Computed values

- LiSrCaMg2AlN4 (P2/m): DD-RSH-CAM with spin-orbit coupling calculated energy by which the lowest direct gap exceeds the band gap with the DD-RSH-CAM functional 0.00 eV
- Ca6 Li2 Mg3 S12 Zr1 (C2): DD-RSH-CAM with spin-orbit coupling calculated energy by which the lowest direct gap exceeds the band gap with the DD-RSH-CAM functional 0.25 eV